Computed values

Task: estimate the DFT (PBE) result for the (001) surface of orthorhombic perovskite cadmium metastannate (thickness t = 11.1 Å).
Answer: electron affinity 5.99 eV

Task: estimate the rSCAN result for ordered Sn0.75Si0.25 (P-4m2).
Answer: density of states within about 0.4 eV of the Fermi level 0.408 states/eV per atom

Task: estimate the DFT (PBEsol) result for YCoNi3B (C222) (remark: doubtful).
Answer: density of states within about 0.4 eV of the Fermi level 0.759 states/eV per atom

Task: estimate the DFT (PBEsol) result for Mg4ZnCdO6 (Pm).
Answer: mean electron mass 0.28 m_e

Task: estimate the PET-OMat-S (machine-learned potential) result for a neutral vanadium-on-tungsten antisite (site 1 of 2) in W2MoVS8 (Pmm2) (relative to the pure elements, supercell of 24 atoms) (remark: doubtful: it includes the strain energy of another functional's geometry).
Answer: defect formation energy -0.36 eV

Task: estimate the DFT-LDA result for ordered TiS0.5Se1.5 (P3m1).
Answer: density of states within about 0.4 eV of the Fermi level 0.303 states/eV per atom

Q: What does RPBE give for a sheet of BiTaSe4?
A: The density of states within about 0.4 eV of the Fermi level is 0.277 states/eV per atom.

Q: What does AM05 give for a neutral S vacancy in a sheet of MoS2 (36-atom cell)?
A: The electron affinity is 4.65 eV.

Task: estimate the WC result for the (010) surface of MgCdZn2Te4 (Cm) (thickness t = 9.0 Å).
Answer: electron affinity 3.67 eV

Q: What does DFT (PBE) give for the neutral point defect v_Se in Pb3S2Se (P-3m1) (relative to the pure elements, supercell of 24 atoms)?
A: The defect formation energy is 2.23 eV.

Task: estimate the WC result for the neutral point defect v_Sc in ScBiAl2O6 (R3) (calculated in a cell of 40 atoms) (remark: doubtful: the moment doesn't fit the electron count, so bands are partly filled on this k-mesh).
Answer: calculated widest gap near the Fermi level 2.881 eV and calculated gap between filled and empty levels 0.000 eV

Task: estimate the SevenNet-0 (machine-learned potential) result for a neutral W vacancy in NbWC2 (P-6m2) (32-atom cell, from the pure elements).
Answer: defect formation energy 1.99 eV

Task: estimate the HSE06@PBE result for the (11-20) surface of ordered In0.5Ga0.5P (P3m1) (thickness t = 6.1 Å).
Answer: calculated band gap 1.76 eV
Experimentally, In0.5Ga0.5P (phase not stated) has a band gap of 1.83 eV (p-type layer in tandem cell).

Task: estimate the DFT (PBE) result for the point defect P_Ge (site 6 of 6) in ordered Si0.5Ge0.5 (P1) (1 of 24 replaced).
Answer: calculated widest gap near the Fermi level 0.473 eV and calculated gap between filled and empty levels 0.000 eV
When Si0.5Ge0.5 (alloy, amorphous) is measured, the optical gap is 1.45 eV (film, hydrogenated a-Si,Ge:H, about 50 at.% Ge, glow discharge, Tauc plot).

Q: What does PBE+D3(BJ) give for a sheet of 3R-MoSSe (R3m) (3 layers) (remark: doubtful)?
A: The electron affinity is 3.60 eV.

Q: What does DFT (PBEsol) give for the point defect Cu_Zn in ordered Mg0.5Zn0.5O (Cm) (biaxially strained by -1.5% in the (10-10) plane ({211} in cubic notation), substituted fraction 1/9)?
A: The substitution energy is 2.62 eV.